Computed values

Q: What does RPBE give for an adsorbed tantalum cluster of 3 atoms on the clean Ti-terminated TiN(111) surface (lowest form found, unreacted with the surface) (remark: the same calculation in r2SCAN+rVV10 missed its lab check; the program warned about an electronic state; the slab's magnetism may be an artefact)?
A: The binding energy per atom against isolated adatoms (positive if bound) is 0.86 eV and the energy to detach one atom as an isolated adatom is 1.29 eV.

Task: estimate the r2SCAN+rVV10 result for SnCl4 adsorbed at the bare (0001) face of α-Al2O3 (coverage 0.73 per nm², intact) (remark: partly dissociated, with a bond stretched by over 18%; at best metastable, as a reacted form is lower in r2SCAN+rVV10).
Answer: net Bader charge on the adsorbate -0.29 e and vacuum level shift on adsorption 1.10 eV

Q: What does r2SCAN with semicore states give for an O atom (bonded to 1 In and 2 Ga at 1.86 to 2.15 Å) in amorphous In-Ga oxide (In:Ga = 1:5) (defect-free, quenched sample 1) (remark: such values missed their lab check; a learned potential made the glass)?
A: The quadrupole coupling C_Q of ¹⁷O is 6.71 MHz.

Q: What does transition-state theory on optB88-vdW//r2SCAN+rVV10 give for bis(ethylcyclopentadienyl)ruthenium adsorbed on a full inhibitor layer of diethyl disulfide (bound by Et2S2 → 2 C2H5S*; 2.5 per nm²) on bare Ru(0001) (1.57 nm² cell) (remark: not checked against measurements; with estimated vibrations)?
A: The log10 of the rate constant of molecular desorption in s⁻¹ (150 °C) is 10.8 and the log10 of the rate constant of molecular desorption in s⁻¹ (250 °C) is 12.3.

Q: What does rev-vdW-DF2//r2SCAN+rVV10 give for the reaction Hf* + Cl* + H2(g) → HfH* + HCl(g) at a top Hf atom (originally bonded to 4 O and 3 Cl) on surface-chlorinated monoclinic HfO2(-111) (Cl coverage: 9.2 atoms/nm²) (1.31 nm² cell) (remark: not checked against measurements; includes the strain of a crowded layer; may include a rearrangement of the surface)?
A: The reaction energy of the ligand's uptake is 0.64 eV.

Task: estimate the PBEsol on r2SCAN geometries result for Mo-site Al at a (110) planar stacking fault (SF) in molybdenum disilicide (No. 139) (with a shift of 1/4[1-11]) (remark: not checked against measurements).
Answer: segregation energy (on the site nearest the fault plane, negative if bound) -0.104 eV

Q: What does r2SCAN+rVV10 on r2SCAN geometries give for one impact of a neutral 25 eV Ar atom on bare (100) face of Si0.5Ge0.5 reconstructed into a p(2×2) pattern of tilted dimers (incident along the normal, aimed at a point 0.1 Å from the highest atom, which is Ge, on a line that passes 0.09 Å from Ge at the top and 1.84 Å from Ge 1.7 Å below the top, slab at 0 K, at the moment of the greatest force on the projectile) (remark: not checked against measurements; one trajectory, not a mean)?
A: The potential energy (relative to the slab at rest and the projectile far away) is 15.67 eV.

Q: What does r2SCAN ΔSCF give for an O atom (neighbours Ga at 1.77 Å (which has 4 O), Zn at 1.88 Å (4 O), Zn at 1.97 Å (4 O)) in amorphous In-Ga-Zn oxide (In:Ga:Zn = 2:1:3) (defect-free, quenched sample 2) (remark: not checked against measurements; a learned potential made the glass)?
A: The core-level O 1s binding-energy shift (relative to its element's mean in the defect-free film) is -0.11 eV.

Task: estimate the HSE06 on r2SCAN geometries result for an O atom (bonded to 1 Ga and 2 Zn; 3.29 Å from the defect) at an O vacancy holding one H (charge +1; as H on metal; the missing O was bonded to 1 In and 3 Zn; nearest metals Zn at 1.9 Å, In at 1.9 Å, Zn at 2.0 Å, Zn at 3.1 Å and Zn at 3.2 Å) in InGaZnO4 (amorphous, low density, 4.75 g/cm³) (remark: such values missed their lab check; a learned potential made the glass).
Answer: quadrupole coupling C_Q of ¹⁷O 4.95 MHz

Task: estimate the rev-vdW-DF2//r2SCAN+rVV10 result for the reaction Si2H6(g) → Si2H5* + H* (dissociative adsorption) at the two atoms of one dimer (bare Si and bare Si) on H-terminated Si(001)-(2×1) except at the reaction site (2.36 nm² cell) (remark: r2SCAN+rVV10 missed its lab check on barriers).
Answer: activation barrier (from the adsorbed state) 0.19 eV, transition-state energy (relative to the separated reactants) -0.23 eV, reverse barrier 2.09 eV and overall barrier (largest rise from any state to a later one) 0.19 eV

Task: estimate the RPBE ΔSCF on r2SCAN+rVV10 geometries result for a surface Ni atom (bonded to H and 4 Si, and to Si of the adsorbate; 0.1 Å above the adsorbate-free surface's top heavy atom) beside reacted SiH3Cl (split into SiH3 (on Ni and Si) and Cl (on Si)) on bare (010) surface of NiSi (space group Pnma, b < a and b < c) (coverage 0.89 per nm²) (remark: its lab check passed, but had no case like this; the thin slab distorts; the surface is metastable, as it has a lower form; other products may be lower).
Answer: core-level Ni 2p3/2 binding-energy shift (relative to the substrate's own line) -0.45 eV

Task: estimate the GGA-PBEsol result for Ca-substituted anatase TiO2 with 2 Ca on the Ti sublattice and 2 vacancies on the O sublattice per 8 f.u. (lowest arrangement found, stress-free, space group P-1) (remark: not checked against measurements; the anatase cell is probably only metastable; the anatase cell is partly reconstructed).
Answer: lowest zone-center optical phonon (22-atom cell, no LO-TO splitting) 63 cm-1 and highest zone-center optical phonon (22-atom cell, no LO-TO splitting) 941 cm-1